{"formula": "cleavage of adsorbed HI into coadsorbed H and I on an Mo(110) surface with a preexisting I coverage of 6.2 nm⁻²", "case": "slab area 1.12 × 10⁻¹⁴ cm² per cell", "xc": "harmonic transition-state theory on rev-vdW-DF2", "remark": "this method missed its lab check on clean surfaces' barriers", "log10(k_1/s⁻¹), forward step, T = 200 °C": 12.3, "log10(k_1/s⁻¹), forward step, T = 300 °C": 12.5, "log10(k_1/s⁻¹), forward step, T = 400 °C": 12.6, "log10 of the backward rate constant in site⁻¹ s⁻¹ at 300 °C and unit coverages": -5.1}
{"formula": "dissociation of adsorbed cyclo[C(C(CH₂)(CH₃))CHCHC(CH₃)CHCH] into cyclo[C(C(CH₂)₂)CHCHC(CH₃)CHCH]* and H* on Ru(101̄5)", "xc": "harmonic transition-state theory on optB88-vdW//rev-vdW-DF2", "remark": "the same calculation in rev-vdW-DF2 missed its lab check on barriers", "log10(k_1/s⁻¹), forward step, T = 200 °C": 9.0, "log10(k_1/s⁻¹), forward step, T = 300 °C": 9.7, "log10(k_1/s⁻¹), forward step, T = 400 °C": 10.1, "log10 of the backward rate constant in site⁻¹ s⁻¹ at 300 °C and unit coverages": 6.4, "log10 of the fraction of gas-phase collisions with the surface that lead to reaction at 300 °C": 0.0}